Calculations on Pd on the Au site (6-fold site) in monoclinic Ca2Au9Sn (C2/m) (substitution level 1/27) with r²SCAN+SOC (remark: doubtful: it includes the strain energy of another functional's geometry) yield a substitution energy of -0.29 eV. Calculations on neutral Co on the Ni site in orthorhombic Rb2CoNi2S4 (Fmmm) (36-atom host supercell) with r2SCAN yield a net spin moment of the cell of 5 μB and a largest spin moment on one atom of 1.069 μB. Calculations on the tetragonal Cr4Al(110) surface (I4/m) (t_film = 13.6 Å) with r2SCAN yield a work function of 3.95 eV. Calculations on the orthorhombic tricobalt boride(100) surface (Pnma) (t_film = 12.7 Å) with HSE06 (remark: doubtful: it includes the strain energy of another functional's geometry) yield a surface energy of 2.05 J/m2. Calculations on TiCo2Al3 (P4/mmm) with PBEsol+SOC yield a calculated band gap of 0.00 eV. With PBEsol, we obtain for the monoclinic Pd5Se2(001) surface (C2/c) (t_film = 8.2 Å) a surface energy of 1.00 J/m2. Calculations on Ag on the Ti site in titanium dioxide-II (substitution level 1/8) with PBEsol yield a substitution energy of 10.87 eV. With PBEsol, we obtain for Zn on the Ga site (site 2 of 3) in orthorhombic Mg2CuGa8 (Cmmm) (substitution level 1/24) a density of states within about 0.4 eV of the Fermi level of 0.351 states/eV per atom. Calculations on Ga on the B site in CrB-type tungsten monoboride (substitution level 1/14) with r2SCAN yield a density of states within about 0.4 eV of the Fermi level of 0.360 states/eV per atom. With PBEsol, we obtain for the orthorhombic zirconium disilicide(100) surface (Cmcm) (t_film = 3.7 Å) (remark: doubtful) a work function of 4.38 eV. Experimentally, ZrSi2 (Cmcm) has a work function of 3.9 eV. Calculations on the rhombohedral Sr2SbBr(11-20) surface (R-3m) (t_film = 9.5 Å) with PBEsol yield an ionization potential of 3.78 eV. With BEEF-vdW, we obtain for In on the Si site in stannite Cu2ZnSiTe4 (substitution level 1/4) (remark: doubtful: it includes the strain energy of another functional's geometry) a substitution energy of -0.61 eV. With PBEsol, we obtain for neutral Pd on the Mo site in tetragonal MoPt6Pd (P4/mmm) (32-atom host supercell) a density of states within about 0.4 eV of the Fermi level of 1.065 states/eV per atom. Calculations on tetragonal Ca2Ir2GaSi (P4mm) with r²SCAN+SOC yield a density of states within about 0.4 eV of the Fermi level of 0.386 states/eV per atom. With HSE06, we obtain for the orthorhombic KScRu2O6(100) surface (Imm2) (t_film = 5.6 Å) a largest spin moment on one atom of 1.145 μB. Calculations on Hf substituting for Sc in YScIn2N4 (C2/m) (1 in 4) with r2SCAN (remark: doubtful) yield a substitution energy of 0.50 eV.